Calculated properties

The (110) surface of La2CrGa6 (Fm-3m) (12.6 Å film) was studied in hybrid DFT (HSE06) (remark: not the ground state), where its workfunction equals 3.99 eV.

Within HSEsol, the (100) surface of Sc2Pt5Zn (Pbam) (13.9 Å film) is found to have a workfunction of 4.10 eV.